First-principles data

NbPd7 (I4/mmm), (112) surface
functional: DFT-r2SCAN
E$_{surf}$: 1.87 J/m2

Ca$_{2}$HgZnS$_{4}$ (101) (I-42m)
functional: r2SCAN+rVV10
remark: may be polar
E$_{surf}$: 0.91 J/m2